r2SCAN+U run on SrNd2Co2Si3O12 (space group I41/acd), neutral O vacancy (remark: 4f moments left out) finished: vacancy-induced change in total magnetic moment = 0.00 Bohr magnetons